Simulation summary

## HfSiO4 in I41/amd, Cu migration by the interstitial mechanism, zircon-type, charge +1
DFT (r2SCAN) results
[0 0 1] migration barrier: 0.04 eV
upper-bound estimate of the three-dimensional migration energy barrier: 2.34 eV

## rutile titanium dioxide, Cu hopping between interstitial positions, +2 charge state, unpaired electrons: 1
hybrid DFT (HSE06) results
[0 0 1] migration barrier: 0.30 eV

## ZrO2, Fe migration by the interstitial mechanism, monoclinic, charge +3, unpaired electrons: 3
RPA+ on HSE06's orbitals results
remark: If the spin changes on the way, to 5 unpaired electrons, the barrier in r2SCAN could be as low as 2.87 eV; If the spin changes on the way, to 5 unpaired electrons, the barrier in HSE06 could be as low as 2.59 eV; this method missed its lab check
[1 0 1] migration barrier: 3.15 eV

## zinc-blende gallium arsenide, Zr hopping between interstitial positions, +1 charge state, unpaired electrons: 3
DFT (r2SCAN) results
remark: If the spin changes on the way, to 1 unpaired electrons, the barrier in r2SCAN could be as low as 1.26 eV
migration barrier in all three dimensions: 2.08 eV